First-principles data

DFT-PBE gives Al2AsP (R3m) (+1.5% biaxial strain in the (11-20) plane, other dimensions held) a strain energy Es of 5.482 meV per atom and an average in-plane normal stress (+ tensile, − compressive) of 2.555 GPa.